First-principles data

According to BLYP, the Ca2H3Br(11-20) surface [P-3m1] (film 11.6 angstroms in thickness) has an E_vac − E_VBM of 3.17 eV. According to vdW-DF3-opt1, a (100)-cut slab of KAgF5 (slab thickness of about 13 Å, surface indexed in the ordered cell) has a work function φ of 8.82 eV. According to HSE06, a neutral S vacancy (site 3 of 4) in Zn8S4Se3Te [P3m1] (48 atoms/cell) has a calculated largest energy gap near the Fermi level of 1.207 eV and a calculated energy gap between occupied and unoccupied states of 1.207 eV. At the HSEsol level, the C14 Laves phase LuRe2(10-10) surface (film 4.6 angstroms in thickness) shows an electronic density of states near the Fermi level (within about 0.2 eV) of 0.636 states/eV per atom. According to TM, Au4Cu3In [Fmmm] has an electronic density of states near the Fermi level (within about 0.4 eV) of 0.315 states/eV per atom. At the PBEsol level, neutral Ba on the Zr site in BaZrSiO5 [C2/c] (32 atoms/cell) shows a total magnetization of the cell of 2 μB and a maximum local spin moment of 0.408 μB. At the MS-B86bl level, Hf substituting for Sn in NiAs-type PtSn [P63/mmc] (1 in 16) shows an electronic density of states near the Fermi level (within about 0.4 eV) of 0.347 states/eV per atom. At the SCAN+rVV10 level, the YScInN3(010) surface [Pmmn] (film 7.1 angstroms in thickness) shows an E_vac − E_VBM of 3.98 eV. According to r2SCAN, As-site Te in ZnIn2SnAs4 [I-42m] (substituted fraction x = 1/16) (remark: doubtful) has a substitution energy E_sub of 0.52 eV. At the HSE06 level, In-site Cd in indium monobromide [Cmcm] (substituted fraction x = 1/12) shows a total magnetization of the cell of 1 μB and a maximum local spin moment of 0.193 μB. At the PBEsol level, the (010) surface of Ag2ClBr [Fmm2] (11.8 Å film) shows a calculated direct gap Eg,dir of 1.625 eV. At the PBEsol level, VGe2O6 [C2/c] shows a polycrystalline P-wave velocity of 5.825 km s⁻¹, a polycrystalline transverse sound velocity of 3.045 km s⁻¹ and a Debye temperature ΘD from the average sound velocity of 436.9 K. According to HSE06, a neutral In vacancy (site 1 of 5) in In2PAs [Pmm2] (32-atom cell) has a calculated largest energy gap near the Fermi level of 0.323 eV and a calculated energy gap between occupied and unoccupied states of 0.000 eV. According to HISS, Ni-site As in L10 NiPt [P4/mmm] (25% As doping) (remark: doubtful: the run may have ended in a false, metastable or unconverged electronic or spin state) has an electronic density of states near the Fermi level (within about 0.4 eV) of 0.270 states/eV per atom, a spin polarisation near the Fermi level of -9.22 %, a total magnetization of the cell of 3.533 μB and a maximum local spin moment of 1.437 μB. At the r2SCAN+rVV10 level, Rh-site Au in IrRh3 [Pm-3m] (substituted fraction x = 1/24) shows an electronic density of states near the Fermi level (within about 0.4 eV) of 1.218 states/eV per atom. According to SOGGA, Mg-site In in CaMgGa2 [Fm-3m] (substituted fraction x = 1/8) has a substitution energy E_sub of 0.30 eV.